{"formula": "MnCo3Ge2", "sg": "P-3m1", "case": "(10-12) surface", "xc": "r²SCAN", "γ_surf [J/m²]": 1.83}
{"formula": "V2RhS4", "sg": "No. 12", "xc": "r²SCAN+rVV10", "theoretical band gap [eV]": 0.00}
{"formula": "LuGaB2O6", "sg": "No. 148", "xc": "HSE", "theoretical band gap [eV]": 6.83}
{"formula": "TiTe", "sg": "No. 194", "xc": "r²SCAN", "shear modulus [GPa]": 44, "E [GPa]": 107}